Q: What does HSE06@PBE give for the (100) surface plane of orthorhombic AlAs3GaIn in Imm2 (4.1 Å thick layer)?
A: The IP is 5.54 eV.

Task: estimate the DFT (PBEsol) result for a neutral Sn vacancy in MgSnSb2 in R3m (28-atom cell, from the pure elements).
Answer: energy of formation 1.17 eV

Q: What does DFT (PBEsol) give for the (11-20) surface plane of rhombohedral C2SiZr in R3m (9.9 Å thick layer)?
A: The computed smallest direct gap is 0.875 eV.

Q: What does PW91 give for the (110) surface plane of osbornite (titanium(III) nitride) (10.4 Å thick layer)?
A: The workfunction is 3.16 eV.
When TiN (Fm-3m) is measured, the work function is 4.5 eV.

Task: estimate the PBE+D3 result for a neutral C interstitial in wurtzite ZnSe in P63mc (36-atom cell, Zn-rich) (remark: doubtful: it includes the strain energy of another functional's geometry).
Answer: energy of formation 5.34 eV

Q: What does rev-vdW-DF2 give for monoclinic S3SeSnTa in Pm?
A: The electronic DOS in a window of about ±0.2 eV centered on the Fermi energy is 0.385 states/eV per atom.

Q: What does SCAN give for the (100) surface of GaAlAs2 in Pmn21 (4.0 Å film) (remark: doubtful: it includes the strain energy of another functional's geometry)?
A: The surface formation energy is 0.64 J m⁻².

Task: estimate the HSE06 hybrid DFT result for 3C-carborundum in F-43m.
Answer: computed widest band gap in the vicinity of the Fermi level 2.254 eV and computed E_LUMO − E_HOMO 2.254 eV
Experiment gives SiC (F-43m) a band gap of 2.36 eV (3C, approximate).